DFT results

At the optB88-vdW//rev-vdW-DF2 level, CoCl adsorbed on Si-terminated CoSi2(111) precovered with 16.1 Si per nm² (1.12 nm² cell) (remark: the same calculation in rev-vdW-DF2 missed its lab check on clean surfaces) shows a formation energy (against Co(s), HCl(g) and H2(g)) of -0.89 eV and a change in adsorption energy from the clean surface (positive if weaker) of 0.29 eV.
At the HSE06-D3//r2SCAN+rVV10 level, tBuNH2 adsorbed on Si0.5Ge0.5(100)-(2×1), with one H on each dimer atom (coverage 0.82 per nm², intact) (remark: not checked against measurements; one random arrangement of the alloy) shows an adsorption energy (negative if bound) of -0.42 eV.
According to transition-state theory on rev-vdW-DF2//r2SCAN+rVV10, the reaction SiMe2(nBu)(NMe2) → SiMe2(nBu)* + NMe2* (SiMe2(nBu)(NMe2) = butyl(dimethylamino)dimethylsilane) on a-HfO₂ with a surface OH coverage of 6.7 per nm² (at a gas pressure of 10 Pa, in a 1.19 nm² simulation cell) (remark: this method missed its lab check on sticking probabilities; a lower path may exist; crowded by its periodic images; one patch of a glass that a learned potential made; with estimated vibrations) has a log10 of the rate constant of the reaction from the adsorbed state in s⁻¹ (250 °C) of -4.5.
At the rev-vdW-DF2 level, the band of the bend of OH bonded to Si (mixed with the Si-O stretch of OH bonded to Si; motion of the slab's own bonds; the 2nd highest in wavenumber of 4 such; one mode per cell) at the reacting site before the step O-H* + Hf(NEtMe)4 → O-Hf(NEtMe)3* + HNEtMe on amorphous SiO2 with 4.1 OH per nm² (1.5 nm² cell) (remark: not checked against measurements; one small patch, and a learned potential made the glass) shows an infrared intensity (per cell, field normal to the surface) of 0.0 km/mol.
At the r²SCAN level, an H atom (neighbours In at 1.91 Å (which has 5 O), In at 1.96 Å (5 O); nearest O at 2.85 and 2.86 Å) at an O vacancy holding one H (charge +1; as H on metal; the missing O was bonded to 2 In and 1 Zn; nearest metals In at 2.1 Å, In at 2.1 Å, Zn at 2.7 Å, Zn at 3.6 Å and Zn at 3.6 Å) in underdense amorphous InGaZnO₄ of density 5.53 g/cm³ (remark: such values missed their lab check, which had only other elements; a learned potential made the glass) shows a quadrupole coupling C_Q of ²H of 0.059 MHz and a field-gradient asymmetry η of 0.13.
According to GGA-PBEsol, the band of the Ga-N stretch of NH3 bonded to Ga (3 modes per cell) on GaN(0001) slab with its topmost Ga atoms present as 75% Ga–NH₂ and 25% Ga–NH₃ (1.0 nm² per periodic cell) (remark: not checked against measurements; the slab has an unscreened polarization field) has an infrared intensity (per cell, field normal to the surface) of 1.3 km/mol.
At the PBE0-D3(BJ)//ωB97X-D3(BJ) level, the gas-phase reaction WOF₄ + CH₃OH → WO(CH₃O)F₃ + HF (remark: the same calculation in ωB97M-V missed its lab check on activation energies; the saddle lies below the separated products) shows an activation enthalpy at 298 K (from separated reactants, singlet path) of -3.9 kJ/mol.
At the scalar-relativistic r2SCAN level, an isolated Ca⁰–Ir⁰ atom pair (lowest state found, a positive value means Ir is the positive end of the dipole) shows a dipole moment (0.7 Å apart) of -1.99 D, a dipole moment (0.8 Å apart) of -1.16 D, a dipole moment (0.9 Å apart) of -1.11 D, a dipole moment (1 Å apart) of -1.61 D, a dipole moment (1.1 Å apart) of -2.36 D and a dipole moment (1.2 Å apart) of -3.18 D.